According to DD-RSH-CAM, a carbon dopant on an antimony site (C_Sb) in tetragonal ordered Ga0.5Al0.5Sb (space group P-4m2, #115) (an ordered alloy) has a nearest-neighbour C–Al distance, charge state -1 of 2.03 Å and a Δr(C) from the lattice site, q = -1 of 0.04 Å.